DFT results

Formula & Space group & Theory & Remark & Result \\
\hline
Ba₂NiPt₂ & P3̄m1 & r²SCAN & - & near-Fermi-level density of states (DOS, window half-width ≈ 0.4 eV) 0.804 states/eV per atom; maximum phonon frequency at Γ (simulation cell) 213.1 cm⁻¹; mixing enthalpy with respect to P3̄m1 Ba₂Ni₃ and P3̄m1 Ba₂Pt₃ -50.56 meV per atom \\
LiNi₂Si & Fm3̄m & GGA-PBEsol & - & enthalpy of formation -0.5 eV/atom \\
SnBi₂Se₂Te₂ & R3m & r2SCAN+rVV10 & without LO-TO splitting & top zone-centre optical mode 170 cm⁻¹ \\
Ta₂Cu & P2₁/m & LDA & - & atomic volume 15 Å³ per atom \\